crystal & symmetry & system & functional & remark & result \\
\hline
ordered Ba$_{0.25}$Sr$_{0.75}$SiN$_{2}$ & Cm, No. 8 & +3% (001) biaxial strain, out-of-plane dimension fixed & HSE06@PBE & - & calculated lowest direct band-gap energy E$_{dir}$ 3.837 eV \\
FMn$_{2}$P & R$\bar{3}$m, No. 166 & - & LDA & not the ground state; doubtful: it includes the strain energy of another functional's geometry & formation energy from the elements -0.53 eV per atom \\